First-principles data

GGA-PBE run on trigonal CdHgZn2S4 (space group P3m1), -3% biaxial strain in the (0001) plane, other dimensions held finished: average nearest-neighbor distance ⟨dNN⟩ = 2.390 Å, distance from cadmium to the closest atom in its first coordination shell = 2.488 Å, maximum distance from Cd to its first-shell neighbors = 2.496 Å